First-principles data

Formula, Symmetry, Case, Method, Remark, Surface energy per unit area [J/m²]
Sr2TiO3F2(100), P4/nmm, 3.8 Å thin film, HSE12s, doubtful: it includes the strain energy of another functional's geometry, 0.5
Ti2ZnAl3, Cmmm, "(100) surface, 7.7 Å film", DFT-PBEsol, -, 2.0